## a Si vacancy near the interface of Si3N4 on Si(001), 9.3 Å into the Si from interface 2, at a site bonded to 4 Si
HSE06 hybrid DFT results
remark: one site in one model
total spin moment in charge state +1: 1 Bohr magnetons
shortest Si-Si distance across the vacancy in charge state +1: 3.53 Å
peak single-atom spin from Hirshfeld population analysis, on Si, in the +1 charge state: 0.35 Bohr magnetons

## stack of MoSe2, WSe2 and WSe2 (bottom to top) in AbA CaC BcB stacking, site order bottom to top, uppercase = anion, coherently strained layers
optB86b-vdW results
remark: not checked against measurements
valence band edge Ev relative to the vacuum above the top surface: -5.062 eV
vacuum-aligned CBM (top-side vacuum reference): -3.927 eV

## amorphous InGaZnO4, O atom (of a hydroxyl; neighbours In at 2.09 Å (which has 5 O), Zn at 2.09 Å (4 O), In at 2.27 Å (6 O); H at 1.001 Å; 1.0 Å from the defect) at interstitial H (charge +1; as a hydroxyl; nearest metals In at 2.4 Å, In at 2.7 Å, Zn at 2.8 Å, Ga at 2.8 Å and In at 2.9 Å)
LAK with a full core hole on r²SCAN geometries results
remark: such values missed their lab check; a learned potential made the glass
O K-edge NEXAFS onset shift referenced to the same atom without the defect: 2.15 eV
O K-edge NEXAFS centroid shift referenced to the same atom without the defect: 0.99 eV

## the reaction CH2C* → CHC* + H* on Co/Si-terminated CoSi2(110)
r²SCAN+rVV10//rev-vdW-DF2 results
remark: not checked against measurements
reaction energy with each species adsorbed separately: 0.14 eV